Computed values

crystal; space group; case; theory; remark; calculated energy gap [eV]
Mn3Rh; P-4m2; -; PBEsol+DMFT; -; 0.00
RaAs2O6; P-31m, No. 162; uniaxially strained by +2.4% along [1-100], zero transverse strain; B1WC; -; 4.70
PbAg2SiSe2Te2; C2, No. 5; -; HSEsol; -; 1.32
TiS; P-6m2; +1.6% biaxial strain in the (11-20) plane; HSE06; -; 0.00
Be2Mg2CsAs3; Pmmm, No. 47; -; HSE06; -; 1.34
Al5CuIrTi; P3m1, No. 156; +2% equibiaxial strain in (0001); MVS; -; 0.00
WS3; Pm-3m; +1% uniaxial strain along [111]; GFN1-xTB (tight binding); -; 0.00
SnCd2Cu4SiS2Se6; Cm, No. 8; uniaxially strained by +3% along [001], zero transverse strain; r2SCAN0; -; 2.01
Pd6CoFe; P4/mmm, No. 123; -1.5% equibiaxial strain in (001); HSE03; -; 0.00
C10H6Te2; P-1, No. 2; -2.4% equibiaxial strain in (001); HSE06+D3; -; 2.66
C18H14O2S2; P-1, No. 2; -; GW (G₀W₀@r2SCAN); -; 2.29
GaAl2Zn3Co6; Cmmm, No. 65; constrained to the Ir6Zn3Al2Ga lattice; r²SCAN; -; 0.00
Hf2NbTe6; C2/m; -; r2SCAN+D3(BJ); -; 0.00
Sn5SSe3Te; R3m, No. 160; at a pressure of 2 GPa; optB88-vdW; -; 0.00
AgGaSO; C2; -; HSE06; doubtful: a label or description may not fit the structure that was computed; 1.19
SnZrS4; Imm2, No. 44; -; rev-vdW-DF2; -; 1.00